* ordered In0.75Al0.25As [P-43m, cubic], substitutional Zr impurity at the In site (Zr_In), ordered alloy, chemical potentials referenced to the elemental phases: HSE06 (remark: a hybrid suits this metal reservoir poorly; not checked against measurements) formation energy with Fermi level in mid gap -0.36 eV, most stable charge with Fermi level in mid gap 1 e, formation energy with Fermi level at valence band top (charge +1) -0.88 eV
* HfZrO4 [P-1], Au on Hf's site, an ordered alloy, with the pure elements as reservoirs: rev-vdW-DF2 with HSE06 band edges (remark: not checked against measurements) formation energy with Fermi level in mid gap 11.13 eV, most stable charge with Fermi level in mid gap -1 e
* anatase TiO2 [I41/amd], interstitial Ta, with the pure elements as reservoirs: rev-vdW-DF2 with HSE06 band edges (remark: a lower state may be missing; an unsure finite-size correction; not checked against measurements) formation energy with Fermi level in mid gap -6.59 eV, most stable charge with Fermi level in mid gap 5 e
* zinc-blende InP [F-43m], S on P's site, with the pure elements as reservoirs: rev-vdW-DF2 with HSE06 band edges (remark: not checked against measurements) formation energy with Fermi level in mid gap -0.71 eV, most stable charge with Fermi level in mid gap 1 e